Computed values

PtSn3S5Se3 (#6) by MACE-MPA-0+D3(BJ) (machine-learned potential) => lowest Γ-point phonon frequency excluding acoustic modes (imaginary reported as negative) 25.40 cm-1